First-principles data

Crystal  Symmetry  Functional  Shear modulus G [GPa]  E-modulus [GPa]
Zn₃Li  #164  r²SCAN  41  102